thorutite (thorium titanate), fluorine substituting for oxygen by r2SCAN, against HSE06's band edges => donor ionization energy 0.69 eV, deepest defect transition level, from the nearer of the VBM and CBM 0.69 eV